Computed values

Q: What does r2SCAN+rVV10 give for Li2MgSnSe4 [I-4]?
A: The density is 3.86 g/cc, the energy relative to competing phases is -9 meV/atom and the cohesion energy is 3.50 eV per atom.
Experimentally, Li2MgSnSe4 (orthorhombic) has a density of 3.867 g/cm³ (calculated from X-ray cell).